We ran r2SCAN+rVV10 on tricarbonyl(trimethylenemethane)ruthenium adsorbed on a full inhibitor layer of butyltrihydroxysilane (bound by Si(nBu)(OH)3 + H* → SiC4H11O2* + H2O; 2.8 per nm²), less one molecule per cell, on OH-terminated amorphous SiO₂ (4.1 OH nm⁻²) (in-plane cell area 1.45 nm²) (remark: one patch of a glass that a learned potential made; the slab has a lower form) and found that its shortest distance from the molecule's O to an inhibitor's H is 2.39 Å, its height of the precursor's Ru above the undisturbed layer's top heavy atom is -0.9 Å and its net Bader charge of the adsorbed molecule is 0.00 e.
We ran RPBE//rev-vdW-DF2 on conversion of the ring substituent CH(CH₃)₂ to C(CH₃)₂ in adsorbed cyclo[C(CH(CH₃)₂)CH(O)CHC(CH₂)CHCH] by O*, with formation of OH*, on Ru(0001) (remark: not checked against measurements) and found that its reaction energy (each species adsorbed separately) is 0.96 eV.